DFT results

pristine iridium (111) substrate, I atom (bonded to 3 Ir of the surface) of reacted HI (split into I (on Ir) and H (on Ir)), adsorption density 0.98 nm⁻² by r²SCAN+rVV10 (remark: other products may be lower) → closest I–Ir contact distance to the surface 2.68 Å, d_max(I–Ir) to the surface 2.71 Å, vertical distance above the highest heavy atom of the adsorbate-free surface 2.2 Å